Computed values

Formula, Symmetry, Functional, Eg (HSE06) [eV]
PbMnSbO₆, "P312, No. 149", HSE06, 0.00